First-principles data

We ran r²SCAN on a neutral Ta vacancy (site 2 of 3) in Ta5NbC6 in P-3m1 (48-atom cell) and found that its average nearest-neighbor outward relaxation at the defect site is 0.051 angstrom and its maximum host-atom displacement Δr_max is 0.093 angstrom.
We ran HSE12s on the neutral Rh vacancy (site 2 of 2) in CoFeRh2 in I-4m2, No. 119 (calculated in a cell of 32 atoms) and found that its DOS within ~0.4 eV of EF is 0.479 states/eV per atom, its spin polarization near EF is -46.95 %, its cell spin magnetic moment is 56.37 Bohr magnetons and its maximum spin magnetic moment on a single atom is 3.667 Bohr magnetons.
We ran MS1 on Ni2SbSn(100) in Pmmn, No. 59 (film thickness 11.9 Å) and found that its theoretical E_gap is 0.00 eV.
We ran SG4 on a Fe dopant on a Ni site in GaLaNi2 in R-3m, No. 166 (sublattice concentration 1/16) and found that its DOS within ~0.4 eV of EF is 0.739 states/eV per atom.
When a Hg dopant on a Cu site in CaCu2O4 in Pmna, No. 53 (sublattice concentration 1/8) is calculated with HSE06, the unit-cell parameter a is 5.323 angstrom, the unit-cell edge length b is 3.962 angstrom, the unit-cell parameter c is 8.380 angstrom, the mean dopant-site bond length (CN = 4) is 2.084 angstrom and the ΔV/V (per-atom volumes) is 2.629 %.
When Ge substituting for O in delafossite CuInO2 in R-3m (1 in 26) is calculated with AM05, the cell spin magnetic moment is 2.001 Bohr magnetons and the maximum spin magnetic moment on a single atom is 0.396 Bohr magnetons.
We ran r²SCAN on the (111) surface of Mn2Rh6B in Fm-3m (17.9 Å film) and found that its mean distance to the closest neighbouring atom is 2.188 angstrom, its film thickness t from the outermost nuclear positions is 15.84 angstrom and its shortest interatomic distance is 2.010 angstrom.
We ran r²SCAN on MnTi4Zr(110) in C2/m, No. 12 (film thickness 7.8 Å) and found that its mean distance to the closest neighbouring atom is 2.436 angstrom, its film thickness t from the outermost nuclear positions is 6.162 angstrom and its shortest interatomic distance is 2.214 angstrom.
When Bi4O11V2 in P-1, No. 2 is calculated with PBE0, the theoretical largest gap near EF is 4.268 eV and the theoretical HOMO-LUMO gap is 4.268 eV.
We ran LDA on CoGeTi(10-10) in P6_3mc, No. 186 (film thickness 10.3 Å) and found that its electron work function is 4.66 eV.
We ran PBEsol+DMFT on a Cr dopant on an Al site in Heusler AlCo2Ta (sublattice concentration 1/8) and found that its largest local d moment surviving at long times in the paramagnet is 3.576 Bohr magnetons and its maximum instantaneous local moment of a d shell is 3.799 Bohr magnetons.
We ran SevenNet-l3i5 (machine-learned potential) on the neutral Sn vacancy (site 2 of 3) in Au2Cu3InSn6 in P-3m1, No. 164 (36-atom host supercell, chemical potentials taken from the elemental phases) and found that its ΔEf is 0.95 eV.
We ran HSE06 on Ag5Na7O16Sb4 in P2, No. 3 and found that its me* is 0.42 m_e.
When AgPd2Sc4(0001) in R-3m, No. 166 (film thickness 14.8 Å) is calculated with HSE06, the DOS within ~0.2 eV of EF is 0.702 states/eV per atom.
When AlCoPtTi in I-4m2, No. 119 is calculated with LAK, the DOS within ~0.4 eV of EF is 0.459 states/eV per atom.
When CoSSeTi3Zr3 in P-6, No. 174 is calculated with LDA, the DOS within ~0.4 eV of EF is 0.817 states/eV per atom and the excess enthalpy over a mechanical mixture of P-62m Zr3Ti3CoSe2 and P-62m Zr3Ti3CoS2 is -0.337 meV atom⁻¹.
We ran r²SCAN on the neutral As vacancy in As2CaNi2Y in P-3m1, No. 164 (calculated in a cell of 24 atoms) and found that its average nearest-neighbor outward relaxation at the defect site is -0.009 angstrom and its maximum host-atom displacement Δr_max is 0.053 angstrom.
We ran optPBE-vdW on Ca7CuO12Pt2 in C2, No. 5 and found that its maximum spin magnetic moment on a single atom is 0.531 Bohr magnetons.
When CTaZr in C2/m, No. 12 is calculated with AM05, the DOS within ~0.2 eV of EF is 0.710 states/eV per atom.
We ran HSE06 on Cd2PbSe4Zn(010) in Cm, No. 8 (film thickness 8.5 Å) and found that its valence band maximum below the vacuum level is 5.67 eV.
When a (100) surface slab of Hf2Mg3N6Ti (roughly 13 angstroms thick, using the ordered phase's crystallographic axes, outermost magnesium atoms replaced by zinc) is calculated with HSE06, the E_vac − E_CBM is 2.78 eV.
When neutral Se on the S site in SSeTe2Zn4 in Pmm2, No. 25 (calculated in a cell of 32 atoms) is calculated with HSE06, the average nearest-neighbor outward relaxation at the defect site is 0.093 angstrom and the maximum host-atom displacement Δr_max is 0.095 angstrom.
When a Ge dopant on a Ga site (site 1 of 3) in Al2Ga3In3Sb8 in Cm, No. 8 (sublattice concentration 1/9) is calculated with LDA (remark: doubtful: it includes the strain energy of another functional's geometry), the substitution energy E_sub is 0.86 eV.
When CsLi2Sb(100) in Pmmn, No. 59 (film thickness 4.8 Å) is calculated with HISS+SOC, the valence band maximum below the vacuum level is 3.02 eV.
We ran r²SCAN on Al2CoTa(110) in P4/mmm, No. 123 (film thickness 6.0 Å) and found that its DOS within ~0.2 eV of EF is 0.401 states/eV per atom and its maximum spin magnetic moment on a single atom is 1.354 Bohr magnetons.
We ran HSE06 on Zr substituting for Sc (site 1 of 2) in Y2Sc3GaN6 in C2/m (16.7% Zr) and found that its theoretical largest gap near EF is 1.241 eV and its theoretical HOMO-LUMO gap is 0.000 eV.
We ran HSE06 on the (110) surface of TiVWMn in F-43m (6.4 Å film) and found that its electron work function is 4.72 eV.
When Mn5Te4 in I4/m, No. 87 is calculated with MACE-MPA-0 (machine-learned potential), the volume per atom is 20.1 Å^3/atom.
When a neutral Cu-on-S antisite in Cu2ZnGeS2Se2 in Fmm2 (40-atom cell) is calculated with LDA (remark: doubtful), the cell spin magnetic moment is 0.000 Bohr magnetons and the maximum spin magnetic moment on a single atom is 0.000 Bohr magnetons.
We ran MACE-MPA-0 (machine-learned potential) on the (010) surface of Pd3Sb2 in Ibam (5.4 Å film) and found that its specific surface energy is 0.44 J m⁻².
We ran r²SCAN on a Sn dopant on an Al site in Al4CuPd2 in P4/mmm, No. 123 (sublattice concentration 1/16) and found that its substitution energy E_sub is 1.05 eV.
When Mo8Nb(110) in I4/mmm, No. 139 (film thickness 20.0 Å) is calculated with r²SCAN, the specific surface energy is 3.07 J m⁻².